formula & symmetry & method & ΔHf [eV atom⁻¹] \\
\hline
Rh5Ca2B4 & Fmmm, #69 & GGA-PBE & -0.6 \\